DFT results

Task: estimate the MACE-MPA-0 (machine-learned potential) result for Ga4SnSb2Se (space group I-42m).
Answer: lowest zone-center optical phonon frequency (negative if imaginary) 55.55 cm-1

Q: What does GAM give for LiGeBiTe3 (space group P3m1, #156)?
A: The lowest zone-center optical phonon frequency (negative if imaginary) is 15.30 cm-1.

Q: What does PET-OMat-S (machine-learned potential) give for Pu3Si2 (plutonium silicide) (space group P4/mbm, #127)?
A: The lowest zone-center optical phonon frequency (negative if imaginary) is 32.32 cm-1.

Task: estimate the PBEsol result for PbSrPBr (space group R3m).
Answer: lowest zone-center optical phonon frequency (negative if imaginary) 62.04 cm-1

Task: estimate the PBEsol result for the Ti-Al-Ru compound Ti2Al3Ru3 (space group R-3m, #166).
Answer: lowest zone-center optical phonon frequency (negative if imaginary) 108.6 cm-1

Q: What does SevenNet-0 (machine-learned potential) give for Ni12AlBi3 (space group P4/mmm)?
A: The lowest zone-center optical phonon frequency (negative if imaginary) is 43.84 cm-1.

Task: estimate the PET-OMAD-S (machine-learned potential) result for TiPtGe (titanium platinum germanide) (space group P4/nmm, #129).
Answer: lowest zone-center optical phonon frequency (negative if imaginary) 102.0 cm-1

Q: What does MACE-MPA-0 (machine-learned potential) give for Ga2AlBN4 (space group Pm)?
A: The lowest zone-center optical phonon frequency (negative if imaginary) is -247.6 cm-1.

Task: estimate the LDA result for ZrMnIrGe (zirconium manganese iridium germanide) (space group F-43m, #216).
Answer: lowest zone-center optical phonon frequency (negative if imaginary) 171.4 cm-1

Q: What does PET-OMat-S (machine-learned potential) give for the Nb-V-Pt compound NbVPt2 (space group P4/mmm, #123)?
A: The lowest zone-center optical phonon frequency (negative if imaginary) is 41.18 cm-1.

Task: estimate the PET-MAD-S 1.6 (machine-learned potential) result for Zn3Hg3S2Se4 (space group P3m1, #156).
Answer: lowest zone-center optical phonon frequency (negative if imaginary) 16.85 cm-1

Q: What does PET-OMat-S (machine-learned potential) give for Ag3PS4 (space group I-42m, #121)?
A: The lowest zone-center optical phonon frequency (negative if imaginary) is 25.89 cm-1.